compound & case & theory & shortest bond length from Mg to the ligand's carboxyl O [Å] & longest bond length from Mg to the ligand's carboxyl O [Å] & shortest bond length from Mg to water [Å] & longest bond length from Mg to water [Å] \\
\hline
aqueous [Mg(C2HO4)(H2O)4]⁺ & octahedral, singlet, ligand bound by 2 carboxyl O, protonated at carboxyl O; ligand, in any protonation state: oxalate & B3LYP-D4/C-PCM with no outer waters & 2.066 & 2.157 & 2.067 & 2.085 \\